According to LDA on r2SCAN+rVV10 geometries, a free-standing (100) film of 6 cation layers cut from rutile (P42/mnm) TiO2 (2×2 cell, with 1 × (O replaced by 2 Cl) on each face per 54 Å² cell) (remark: not checked against measurements) has a surface energy γ (mean of both faces, relative to the crystal and free HCl and H2O at 0 K) of 0.79 J m⁻², an E_sub per substitution of 2 Cl for one O on the pristine slab, using HCl and producing H2O (negative when energetically favoured) of -0.948 eV and an abs. face-to-face vacuum-level offset of 0.02 eV.
At the rev-vdW-DF2 level, the band of the Si-O stretch of OH bonded to Si (mixed with the motion of the slab's own bonds; bend of OH bonded to Si; one mode per cell) at the reacting site before the step O-Hf(C5H5)(NMe2)(OH)* + H2O → O-Hf(C5H5)(OH)2* + HNMe2 (earlier: HfCp(NMe2)3 binds at O-H and loses NMe2 as HNMe2, then H2O replaces the grafted group's NMe2 with OH, releasing HNMe2) on α-cristobalite SiO2(101) with a single-silanol density of 4.9 nm⁻² (1.6 nm² supercell) (remark: not checked against measurements) shows an I_IR per cell (E ⊥ surface) of 0.2 km/mol.
According to DFT (r2SCAN), an O atom (bonded to 2 In, 1 Ga and 1 Zn; 3.54 Å from the defect) at interstitial H (charge -1; as a hydroxyl; nearest metals Zn at 2.5 Å, Zn at 2.6 Å, In at 2.8 Å, Ga at 3.0 Å and In at 3.2 Å) in amorphous In-Ga-Zn oxide (In:Ga:Zn = 2:1:3) (remark: such values missed their lab check; a learned potential made the glass; it may ionize in a larger cell; metals trap two of the electrons, and in HSE06 such forms are almost never as stable as charge +1; includes a lasting rearrangement of the glass) has a C_Q(¹⁷O) of 2.39 MHz and a quadrupolar asymmetry parameter η_Q of 0.43.
At the r2SCAN+rVV10 level, a shorted capacitor of wurtzite Al0.67Sc0.33N (0001) between Mo(110) electrodes (8 cation planes thick, ordered alloy with zigzag chains of the rarer cation, bcc Mo strained to fit the film, single domain, with Ga in place of all the outermost cations at its top interface, polarized toward the top interface, planes counted from the interface that the polarization points away from) (remark: not checked against measurements) shows an average Bader charge of the cations in cation plane 7 of 2.24 e and an average Bader charge of the cations in cation plane 8 of 1.14 e.